DFT results

We ran r2SCAN on a Zn atom (with a share of the trapped electrons; neighbours O at 2.07, 2.12 and 2.16 Å; nearest metal Ga at 2.61 Å; 1.68 Å from the defect) at an O vacancy holding one H (charge -1; as H on metal; the missing O was bonded to 2 Ga and 1 Zn; nearest metals Ga at 1.6 Å, Zn at 1.7 Å, Ga at 2.1 Å, Ga at 3.1 Å and Zn at 3.5 Å) in InGaZnO4 quenched into the amorphous state at 3 K ps⁻¹ (remark: such values missed their lab check; a learned potential made the glass; it may ionize in a larger cell; metals trap two of the electrons, and in HSE06 such forms are almost never as stable as charge +1; the sign means little, as η is near 1) and found that its ⁶⁷Zn quadrupolar coupling constant C_Q is -16.0 MHz and its η (EFG) is 0.92.